compound	space group	system	functional	remark	result
4H-SiC	P6_3mc, #186	rhenium at the silicon position (Re_{Si}), 4H polytype, charge 0, spin 1/2, on the hexagonal site of Si, about Cs symmetry, nucleus: C with 3 Si at 1.86 to 1.87 Å and 1 Re at 2.01 Å, 2.01 Å from the atom with the most spin	HSE06	a mean over unlike nuclei or directions	¹³C Fermi contact term a -11.6 MHz; b(¹³C) (where A∥ = a + 2b) 2.85 MHz; atomic spin population (Voronoi partitioning) 0.032 electrons; l = 0 projected spin population in the atom's PAW sphere -0.002 electrons; Np↑ − Np↓ in the atom's PAW sphere 0.003 electrons
C	Fd-3m, #227	silver at a substitutional site (Ag_{C}), charge +1, spin 1, about C3v symmetry, nucleus: C with 3 C at 1.50 Å and 1 Ag at 1.90 Å, 3.03 Å from the atom with the most spin	r²SCAN on HSE06 geometries	in a test radical the isotropic part was over 25% off the all-electron value	¹³C Fermi contact term a -6.26 MHz; b(¹³C) (where A∥ = a + 2b) -3.56 MHz